| formula | symmetry | method | remark | alloy formation enthalpy from the C2/m parent compounds La2Cu2O5 and Lu2Cu2O5 [meV atom⁻¹] |
|---|---|---|---|---|
| Cu2LuLaO5 | Cm | WC | doubtful: it includes the strain energy of another functional's geometry | 12.77 |